DFT results

According to r2SCAN meta-GGA, La2MgMnNi8 (P-4m2) has a density of 7.83 g/cm³, a cohesive energy of 4.39 eV/atom and a states at Fermi level of 0.719 per eV per atom.